First-principles data

detailed balance with unit sticking on rev-vdW-DF2 predicts that cyclo[C(CH$_2$CH$_3$)CH$_2$CH$_2$CHCHCH]* on Mo(111) (remark: this method missed its lab check on binding energies) has a log₁₀ of the desorption rate coefficient in s⁻¹ at 200 °C of -9.0, a log₁₀ of the desorption rate coefficient in s⁻¹ at 300 °C of -4.1 and a log₁₀ of the desorption rate coefficient in s⁻¹ at 400 °C of -0.8.
detailed balance with unit sticking on r2SCAN+rVV10//rev-vdW-DF2 gives atomic I adsorbed on Si-terminated tetragonal MoSi2(112) (remark: the same calculation in rev-vdW-DF2 missed its lab check on binding energies) a log₁₀ of the desorption rate coefficient in s⁻¹ at 200 °C of -15.4, a log₁₀ of the desorption rate coefficient in s⁻¹ at 300 °C of -10.2 and a log₁₀ of the desorption rate coefficient in s⁻¹ at 400 °C of -6.7.
detailed balance with unit sticking on optB88-vdW//rev-vdW-DF2 predicts that CH3CH(CH3)CH3 adsorbed on Ru(0001) (remark: the same calculation in rev-vdW-DF2 missed its lab check on binding energies) has a log₁₀ of the desorption rate coefficient in s⁻¹ at 200 °C of 8.9, a log₁₀ of the desorption rate coefficient in s⁻¹ at 300 °C of 10.0 and a log₁₀ of the desorption rate coefficient in s⁻¹ at 400 °C of 10.7.